According to optB86b-vdW, Hf₂Pd₉Bi in P4/mmm, #123 has an electronic density of states near the Fermi level (within about 0.4 eV) of 0.328 states/eV per atom.